Compound  Space group  System  Method  Remark  Electron affinity [eV]
ordered In₀.₅Ga₀.₅Se  P-3m1  freestanding sheet, 2 layers  HSE06  -  4.0
Ir2Se3  Pbcn  (010) surface, 12.6 Å film  PBE  -  5.0
PtSnS₂Se₂  Pm  freestanding sheet, 3 layers  PBEsol  doubtful  5.3
Al₃Ga₂InTe₆  -  freestanding sheet  r2SCAN  doubtful  3.2